Calculated properties

When an O atom (bonded to 3 Ga; 3.22 Å from the defect) at an O vacancy holding one H (charge -1; as H on metal; the missing O was bonded to 2 Ga and 1 Zn; nearest metals Ga at 1.4 Å, Ga at 1.8 Å, Zn at 2.8 Å, Ga at 3.2 Å and Ga at 3.3 Å) in amorphous Ga-Zn oxide (Ga:Zn = 5:1) is calculated with HSE06 on r²SCAN geometries (remark: such values missed their lab check; a learned potential made the glass; metals trap two of the electrons), the ¹⁷O quadrupole coupling C_Q (eQV_zz/h) is -3.54 MHz.